Calculated properties

CaPtCu in Imma by r2SCAN -> g(EF) 0.26 per eV per atom
Sc4InC2S in P-6m2 by r2SCAN -> g(EF) 0.18 per eV per atom
CaY4Sb5 in Immm by r2SCAN+rVV10 -> g(EF) 0.26 per eV per atom
TaCuGe in Pnma by r2SCAN -> g(EF) 0.075 per eV per atom
La3Ni6Zn5 in Immm by r2SCAN -> g(EF) 0.60 per eV per atom
CuMn2S4 in Fd-3m by r2SCAN -> g(EF) 0.37 per eV per atom
Mg16CrAl12 in R3m by r2SCAN -> g(EF) 0.32 per eV per atom
La4PtAg3 in Pmm2 by r2SCAN -> g(EF) 0.88 per eV per atom
Ca2YCu9 in R-3m by r2SCAN -> g(EF) 0.49 per eV per atom
VPd12Bi3 in P4/mmm by r2SCAN -> g(EF) 0.52 per eV per atom
HfMn6GaGe5 in P6mm by r2SCAN -> g(EF) 0.31 per eV per atom
AuGeP2 in I-42d by r2SCAN -> g(EF) 0.49 per eV per atom
RuPtGa2 in P4/mmm by r2SCAN -> g(EF) 0.24 per eV per atom
Pu2ClF4 in R-3m by r2SCAN+U -> g(EF) 1.05 per eV per atom
Rh2PtSb in Immm by r2SCAN -> g(EF) 1.09 per eV per atom
Ti2VGa in P4/mmm by r2SCAN -> g(EF) 1.08 per eV per atom